DFT results

compound; symmetry; system; method; result
lithium vanadium oxyfluoride; -; film with its surfaces parallel to the (100) planes, approximately 9 Å thick, indexed in the unit cell of the ordered structure; PBEsol; work function 3.01 eV
ZnPbO₂; P4mm, tetragonal; -; HSE06; calculated band gap 2.71 eV